First-principles data

We ran r²SCAN on r²SCAN+rVV10 geometries on a surface Si atom (bonded to 4 Ni and Si, and to N and Si of the adsorbate; 0.1 Å above the adsorbate-free surface's top heavy atom) beside intact adsorbed SiH3(NiPr2) on clean (010)-oriented NiSi surface (Pnma convention, b shorter than a and c) (θ = 0.89 nm⁻²) (remark: the thin slab distorts; the surface is metastable, as it has a lower form) and found that its Q_Bader of Si (ground state) is 0.61 e and its Bader charge of Si with the core hole (hole charge included) is -0.13 e.